{"formula": "monoclinic Cu2 In2 S3 Te1", "sg": "C2", "xc": "r2SCAN", "κ_lat along the a axis at 300 K from the phonon Boltzmann equation in r2SCAN [W/mK]": 6.35, "lattice contribution to the thermal conductivity along b at 300 K (Boltzmann transport, r2SCAN meta-GGA) [W/mK]": 5.96, "c-axis lattice thermal conductivity at 300 K from the Boltzmann transport equation with r2SCAN [W/mK]": 6.59, "phonon mean-free-path at a normalised accumulated thermal conductivity of 0.5 at 300 K (Peierls–Boltzmann equation, r²SCAN) [nm]": 137.8, "directionally averaged lattice thermal conductivity κ_l at 300 K for a monoisotopic composition (Peierls–Boltzmann equation, r2SCAN) [W/mK]": 6.31, "four-phonon contribution to the total scattering rate of heat-carrying phonons at 300 K (BTE, r2SCAN) [%]": 16.7}
{"formula": "gamma-Sr2GeSe4", "xc": "r²SCAN+rVV10", "maximum directional lattice thermal conductivity at 300 K from the Boltzmann transport equation with r2SCAN [W/mK]": 0.64}
{"formula": "(101)-oriented tetragonal Ag2 Ge1 Hg1 S4 surface", "sg": "I-42m", "xc": "r2SCAN", "surface energy γ [J m⁻²]": 0.32}
{"formula": "(20-1)-oriented monoclinic La2 Tc2 U1 surface", "sg": "C2/c", "xc": "r²SCAN+rVV10", "surface energy γ [J m⁻²]": 1.26}
{"formula": "Pd5Se2", "sg": "C2/c", "xc": "r2SCAN", "cell volume per atom [Å³ per atom]": 16.4}
{"formula": "zinc-blende MgSe", "sg": "F-43m", "case": "temperature: 300", "xc": "Boltzmann equation in PET-MAD, on a structure that the potential relaxed and DFT didn't", "proportion of lattice thermal conductivity due to interband phonon tunnelling at 300 K (Boltzmann transport, machine-learned interatomic potential) [%]": 1.00, "fractional four-phonon scattering rate Γ_4/Γ_tot of heat-carrying phonons at 300 K from the Boltzmann transport equation (BTE) using an ML interatomic potential [%]": 15.4, "cutoff MFP giving half of the total lattice thermal conductivity at 300 K by the BTE with a machine-learned force field [nm]": 81.5, "lattice thermal conductivity along the a axis at 300 K from the Boltzmann transport equation with a machine learning interatomic potential [W/mK]": 24.65, "MLIP-based phonon thermal conductivity in the b direction at 300 K from Boltzmann transport theory [W/mK]": 24.65, "lattice thermal conductivity κ_L in the c direction at 300 K from the phonon BTE with a machine learning interatomic potential [W/mK]": 24.65}
{"formula": "(210)-oriented cubic F8 Na6 Pd1 surface", "sg": "Fm-3m", "xc": "r2SCAN", "surface energy γ [J m⁻²]": 0.58}
{"formula": "orthorhombic Ge1 Pt1 Sr1", "sg": "Pnma", "xc": "r2SCAN", "upshift of the highest-wavenumber Raman line at 1% compressive linear strain [1/cm]": 10.6}